BaMnAsCl (Cm), +1.2% biaxial strain in the (001) plane by DFT-LDA -> calculated Eg 0.40 eV